Computed values

[r2SCAN meta-GGA] Mo3NbS8 (No. 25), neutral Va_S (site 4 of 4), 24-atom cell, chemical potentials of the pure elements (remark: doubtful: it includes the strain energy of another functional's geometry): E_f = 3.20 eV
[r2SCAN meta-GGA] Ag3Ca3PAs2 (No. 143), neutral As_Ag, 27-atom cell, chemical potentials of the pure elements (remark: doubtful: it includes the strain energy of another functional's geometry): E_f = 1.68 eV
[DFT (PBE)] GaInNAs (No. 160), neutral As_Ga, 28-atom cell, chemical potentials of the pure elements: E_f = 1.79 eV
[DFT-LDA] disilver trioxide (Ag2O3) (No. 43), neutral Va_O (3-fold site), 30-atom cell, Ag-rich growth conditions (remark: doubtful: it includes the strain energy of another functional's geometry): E_f = 1.40 eV
[PET-OMat-S (machine-learned potential)] AlIn2Sb3 (No. 156), neutral Va_Sb (next to 4 In), 24-atom cell, chemical potentials of the pure elements: E_f = 1.99 eV
[DFT (PBEsol)] ordered Sn0.3Ge0.4Si0.3 (No. 160), neutral Va_Ge (next to 3 Ge and 1 Sn), 30-atom cell, chemical potentials of the pure elements: E_f = 2.29 eV
[DFT (PBE)] Ga3ScC3 (No. 194), neutral Ga_Sc, 56-atom cell, chemical potentials of the pure elements: E_f = 4.33 eV
[r²SCAN+D3(BJ)] HfTe5 (Cmcm), neutral Hf vacancy, 36-atom cell, Te-rich: E_f = 1.58 eV
[DFT (PBEsol)] Zn5Cd3S4Se4 (No. 1), neutral Va_Cd (site 3 of 3), 32-atom cell, chemical potentials of the pure elements (remark: doubtful): E_f = 3.19 eV
[PET-OMat-S+D3(BJ) (machine-learned potential)] Y3ScIn2N6 (Pmmm), neutral In vacancy, 24-atom cell, from the pure elements: E_f = 3.91 eV
[DFT-LDA] GaAlP2 (Cm), neutral Al-on-Ga antisite (site 2 of 2), 32-atom cell, from the pure elements: E_f = -0.46 eV
[DFT-LDA] WSSe (No. 187), neutral W_Se, 24-atom cell, chemical potentials of the pure elements (remark: doubtful: it includes the strain energy of another functional's geometry): E_f = 5.95 eV
[DFT (PBE)] ZnMgSi2N4 (No. 7), neutral Va_Si (site 2 of 2), 32-atom cell, chemical potentials of the pure elements: E_f = 11.29 eV
[DFT (PBE)] Pb2SSe (R-3m), neutral S vacancy, 28-atom cell, from the pure elements (remark: doubtful): E_f = 1.84 eV
[DFT (PBEsol)] RuMo (No. 187), neutral Mo_Ru, (0001) biaxial strain ε = +1.2%, 36-atom cell, Mo-rich limit: E_f = 0.87 eV
[PET-OMat-S (machine-learned potential)] Pb2SeTe (P-1), neutral Pb vacancy (next to 2 Se and 4 Te), 24-atom cell, from the pure elements: E_f = 1.71 eV